Computed values

Task: estimate the PBEsol result for an As_Si× center in Nb5SiAs2 (space group #15) (32-atom simulation cell) (remark: doubtful: it relaxed to a cell whose proportions differ from the given one's by over 8%).
Answer: mean density of states in a window of roughly ±0.4 eV centred on EF 0.548 states/eV per atom

Task: estimate the r2SCAN+D3(BJ)-ATM result for Mg2Ga (space group #194).
Answer: mean density of states in a window of roughly ±0.4 eV centred on EF 0.373 states/eV per atom

Task: estimate the PBEsol result for Zr substituting for Ti (13-fold site) in Ti4In2C (space group I41/amd) (1 in 16).
Answer: mean density of states in a window of roughly ±0.4 eV centred on EF 0.761 states/eV per atom

Q: What does HSE06 give for a Zn_i× center in MgLa2Zn3Al4 (space group #115) (30-atom simulation cell)?
A: The mean density of states in a window of roughly ±0.4 eV centred on EF is 0.236 states/eV per atom.

Q: What does PBEsol give for Ga2Al3N4P (space group #160) (remark: doubtful: it relaxed to a cell whose proportions differ from the given one's by over 8%)?
A: The mean density of states in a window of roughly ±0.4 eV centred on EF is 0.093 states/eV per atom.

Q: What does r2SCAN give for a neutral Al vacancy in SrCa2Al (space group P4/mmm) (32-atom cell)?
A: The mean density of states in a window of roughly ±0.4 eV centred on EF is 0.883 states/eV per atom.

Task: estimate the SCAN+rVV10 result for HfTaNbC3 (space group #99).
Answer: mean density of states in a window of roughly ±0.4 eV centred on EF 0.288 states/eV per atom

Task: estimate the r2SCAN result for a Fe_Pb center in lead dioxide (PbO2) (space group #62) (1 of 8 replaced).
Answer: mean density of states in a window of roughly ±0.4 eV centred on EF 0.126 states/eV per atom, spin polarisation in the vicinity of the Fermi level -30.47 %, total magnetic moment per cell 2.874 μB and maximum spin magnetic moment on a single atom 2.108 μB

Task: estimate the rMS-RPBEl result for Ti2W2AlC3 (space group P63mc).
Answer: mean density of states in a window of roughly ±0.4 eV centred on EF 0.282 states/eV per atom

Task: estimate the PBEsol result for TaNb2Ir (space group #131).
Answer: mean density of states in a window of roughly ±0.4 eV centred on EF 0.700 states/eV per atom

Task: estimate the TPSS result for a Mn_Ru center in CaRuRhC2 (space group #119) (1 of 5 replaced).
Answer: mean density of states in a window of roughly ±0.4 eV centred on EF 0.376 states/eV per atom

Q: What does PBEsol give for W2Mo2Si6GeC9 (space group #8) (far configuration)?
A: The mean density of states in a window of roughly ±0.4 eV centred on EF is 0.401 states/eV per atom.

Q: What does r2SCAN give for Ti4Sn2CP (space group #164)?
A: The mean density of states in a window of roughly ±0.4 eV centred on EF is 0.576 states/eV per atom.

Q: What does OFR2 give for a Sn_Al center (site 3 of 4) in Ti3Al7 (space group #2) (1 of 21 replaced)?
A: The mean density of states in a window of roughly ±0.4 eV centred on EF is 0.475 states/eV per atom.

Task: estimate the WC result for Au2Al (space group #69).
Answer: mean density of states in a window of roughly ±0.4 eV centred on EF 0.231 states/eV per atom

Q: What does r2SCAN give for an Ir_Co center (13-fold site) in Fe7Co5Pd2 (space group #123) (20% Ir substitution)?
A: The mean density of states in a window of roughly ±0.4 eV centred on EF is 0.571 states/eV per atom, the spin polarisation in the vicinity of the Fermi level is -43.29 %, the total magnetic moment per cell is 29.36 μB and the maximum spin magnetic moment on a single atom is 3.209 μB.

Task: estimate the OFR2 result for a Fe_Ni center in NiAgAl2 (space group #123) (1 of 8 replaced).
Answer: mean density of states in a window of roughly ±0.4 eV centred on EF 0.293 states/eV per atom, spin polarisation in the vicinity of the Fermi level -2.56 % and maximum spin magnetic moment on a single atom 1.415 μB

Q: What does HSE03 give for a F_O center (site 4 of 6) in Ca2AgTeO6 (space group #1) (1 of 18 replaced) (remark: doubtful: the cell isn't fully relaxed)?
A: The mean density of states in a window of roughly ±0.4 eV centred on EF is 0.090 states/eV per atom.

Q: What does r2SCAN give for a V_In× center in Zr3InN (space group #63) (30-atom simulation cell)?
A: The mean density of states in a window of roughly ±0.4 eV centred on EF is 0.585 states/eV per atom.

Q: What does HSE06 give for a Nb_Ti× center (site 2 of 2) in Ti4TaNb3C8 (space group #12) (48-atom simulation cell)?
A: The mean density of states in a window of roughly ±0.4 eV centred on EF is 0.255 states/eV per atom.

Q: What does MS-B86bl give for full-Heusler MnFe2Si?
A: The mean density of states in a window of roughly ±0.4 eV centred on EF is 0.720 states/eV per atom, the spin polarisation in the vicinity of the Fermi level is 97.64 % and the maximum spin magnetic moment on a single atom is 2.586 μB.

Task: estimate the HSE06 result for Ti4BN2 (space group #63).
Answer: mean density of states in a window of roughly ±0.4 eV centred on EF 0.296 states/eV per atom

Q: What does GAM give for a Ga_Si center in scandium monosilicide (ScSi) (space group #62) (1 of 16 replaced)?
A: The mean density of states in a window of roughly ±0.4 eV centred on EF is 0.497 states/eV per atom.

Q: What does vdW-DF2 give for Nb3B2 (space group #127)?
A: The mean density of states in a window of roughly ±0.4 eV centred on EF is 0.322 states/eV per atom.